Computed values

- chalcopyrite BeGeP$_{2}$: strained cells' levels (r2SCAN, without spin-orbit coupling) deformation potential Ξ of the conduction band 1.9 eV
- trigonal K$_{2}$Cd$_{2}$Ge$_{2}$O$_{7}$ (#162): PBE0, of the electrons alone, at long wavelengths birefringence 0.027, optical index n 1.799
- tetragonal HfMoO$_{4}$ (#141): r2SCAN+U shear modulus of elasticity 145 GPa, elastic modulus 371 GPa
- tetragonal MgMnTe$_{2}$ (#115): r2SCAN meta-GGA ΔH$_{f}$ -0.8 eV/atom